Compound  System  Functional  Remark  Result
non-crystalline Ta2O5 with 4.7 surface OH groups per square nanometer  reaction MoCl5 → MoCl4* + Cl* at a full inhibitor layer of butanethiol (bound by BuSH + OH* → C4H9S* + H2O; 3.1 per nm²), 1.27 nm² surface unit cell  optB88-vdW//r²SCAN+rVV10  not checked against measurements; one patch of a glass that a learned potential made; other bonds change too; the slab has a lower form  reaction energy (from the separated reactants to the adsorbed products) -0.58 eV
loss of one H atom from adsorbed CH3C(CH)CHC(CH)CH3 to the Ru(10-15) surface, leaving CH3C(C)CHC(CH)CH3* and H*  -  RPBE//rev-vdW-DF2  not checked against measurements  reaction energy (each species adsorbed separately) -0.29 eV
clean Si(001)-2×1  reaction C2H2(g) → C2H2* (addition to dangling bonds; one C atom bonds to each site) at neighbouring atoms of two dimers in one row (bare Si and bare Si), 2.36 nm² cell  rev-vdW-DF2//r²SCAN+rVV10  not checked against measurements; a state with two lone dangling bonds may have a lower, spin-polarized form; other bonds change too  reaction energy (from the separated reactants to the product) -2.52 eV
MoO2(NH)Br* dissociation to MoO2(NH)* and Br* on the Mo/N termination of β-Mo2N(001)  -  optB88-vdW//rev-vdW-DF2  this method puts whole depositions too far uphill; the program warned about an electronic state  reaction energy (each species adsorbed separately) -0.06 eV
reaction N(CH3)2* → CH3N* + CH3* on Al-terminated γ-TiAl(110)  -  RPBE//rev-vdW-DF2  not checked against measurements  reaction energy (each species adsorbed separately) -0.35 eV
CHCHCHCHCHCHCC(ads) → CHCHCHCC(ads) + CHCHCH(ads) on Cu(111)  -  optB88-vdW//rev-vdW-DF2  not checked against measurements  reaction energy (each species adsorbed separately) 1.23 eV
methyl-functionalized amorphous SiO2 (model of SiOCH) with 2.8 Si-CH3/nm² and 1.4 OH/nm²  reaction [C4H9O3P]H* + MoCl5 → [C4H9O3P]MoCl4* + HCl at a full inhibitor layer of butylphosphonic acid (bound by BuPO3H2 + OH* → PC4H10O3* + H2O; 0.7 per nm²), 1.45 nm² surface unit cell  optB88-vdW//r²SCAN+rVV10  not checked against measurements; a chelated product may be lower; one patch of a glass that a learned potential made; the slab may have a lower form  reaction energy (from the separated reactants to the adsorbed products) -0.69 eV; reaction energy (from the separated reactants to the separated products) -0.13 eV
Al(CH3)2Cl* → Al(CH3)2* + Cl* on Al/Ni-terminated NiAl(110)  -  rev-vdW-DF2  this method puts whole depositions too far uphill  reaction energy (each species adsorbed separately) 0.18 eV
the reaction CHC* → C2* + H* on Al/Ir-terminated IrAl(110)  -  RPBE//rev-vdW-DF2  not checked against measurements  reaction energy (each species adsorbed separately) 0.08 eV
elementary step Ir(CH2CCH2)* + * → Ir* + CH2CCH2* on Ir(111)  -  r²SCAN+rVV10//rev-vdW-DF2  this method puts whole depositions too far uphill  reaction energy (each species adsorbed separately) 0.12 eV
non-crystalline HfO2 with 6.7 surface OH groups per square nanometer  reaction O-H* + HfCp(NMe2)3 → O-Hf(C5H5)(NMe2)2* + HNMe2 (HfCp(NMe2)3 = (cyclopentadienyl)tris(dimethylamido)hafnium) at a full inhibitor layer of 1,3-dimethylimidazol-2-ylidene (bound by IMe + H* → C5H9N2*; 0.8 per nm²), 1.19 nm² surface unit cell  r²SCAN+rVV10  not checked against measurements; one patch of a glass that a learned potential made  reaction energy (from the separated reactants to the adsorbed products) -2.61 eV; reaction energy (from the separated reactants to the separated products) -1.84 eV
reaction NH* + O* → OH* + N* on Si-terminated CoSi2(111) precovered with 16.1 Si per nm²  1.12 nm² surface supercell  rev-vdW-DF2  not checked against measurements; the surface itself rearranges  reaction energy (each species adsorbed separately) -0.34 eV
the reaction MoBr2* + H* → MoBr* + HBr* on Si-terminated Mo3Si(110)  -  r²SCAN+rVV10//rev-vdW-DF2  this method puts whole depositions too far uphill  reaction energy (each species adsorbed separately) 1.35 eV
the reaction Al(Me-amd)(C2H5)2* → Al(C2H5)2* + Me-amd* on Al/Co-terminated CoAl(110)  Me-amd: N,N'-dimethylacetamidinate  RPBE//rev-vdW-DF2  this method puts whole depositions too far uphill  reaction energy (each species adsorbed separately) -0.50 eV
bare W(110)  reaction MoO2(acac)2 → C10H13MoO6* + H* (by C-H scission; MoO2(acac)2 = bis(acetylacetonato)dioxomolybdenum), 1.48 nm² cell  r²SCAN+rVV10  not checked against measurements; other bonds change too  reaction energy (from the separated reactants to the adsorbed products) -7.36 eV
H2* + Cl* → HCl* + H* on the aluminum-terminated (100) surface of RuAl  -  r²SCAN+rVV10//rev-vdW-DF2  not checked against measurements  reaction energy (each species adsorbed separately) 1.58 eV
H elimination from cyclo[CH2CH2CH2CH2CH2CH2]* to give cyclo[CH2CH2CH2CH2CH2CH]* + H* on the Si-terminated (112) face of tetragonal MoSi2  -  r²SCAN+rVV10//rev-vdW-DF2  not checked against measurements  reaction energy (each species adsorbed separately) -0.89 eV
the reaction Rh(CH2CHCH2)2* → Rh(CH2CHCH2)* + CH2CHCH2* on Rh(111)  -  optB88-vdW//rev-vdW-DF2  this method puts whole depositions too far uphill  reaction energy (each species adsorbed separately) -0.18 eV
non-crystalline InGaZnO4 with 6.9 surface OH groups per square nanometer  reaction O-H* + Ru(EtCp)2 → O-Ru(EtCp)* + EtCpH (Ru(EtCp)2 = bis(ethylcyclopentadienyl)ruthenium) at a full inhibitor layer of butanethiol (bound by BuSH + OH* → C4H9S* + H2O; 5.2 per nm²), less one molecule per cell,, 1.16 nm² surface unit cell  optB88-vdW//r²SCAN+rVV10  not checked against measurements; a spectator ligand has slipped on or left its metal; one patch of a glass that a learned potential made; the reference layer relaxed to a lower form; the slab has a lower form  reaction energy (from the separated reactants to the adsorbed products) 2.75 eV
formation of Ta(CH3C(CH2)CH3)Br4* and H* from Ta(CH3CH(CH2)CH3)Br4* on the Al-terminated (110) facet of Al3Ta  -  optB88-vdW//rev-vdW-DF2  this method puts whole depositions too far uphill  reaction energy (each species adsorbed separately) 0.51 eV
dissociation of adsorbed NH3 into adsorbed NH2 and H on N(CH3)2-precovered Mo(110) (2.7 N(CH3)2 per nm²)  1.12 nm² surface supercell  rev-vdW-DF2  not checked against measurements  reaction energy (each species adsorbed separately) -1.10 eV
the reaction SiCl2F2* → SiClF2* + Cl* on Si-terminated C54-TiSi2(111)  -  r²SCAN+rVV10//rev-vdW-DF2  not checked against measurements  reaction energy (each species adsorbed separately) -0.44 eV
elementary step *RuCl2(CO)3 + *SiH3 → *RuCl(CO)3 + *SiH3Cl on the Ru–Si-terminated RuSi(110) surface (CsCl structure)  -  RPBE//rev-vdW-DF2  this method puts whole depositions too far uphill  reaction energy (each species adsorbed separately) -0.72 eV
the reaction CH3C(N)NH* → CH3C(N)N* + H* on Co(0001)  -  r²SCAN+rVV10//rev-vdW-DF2  not checked against measurements  reaction energy (each species adsorbed separately) 0.27 eV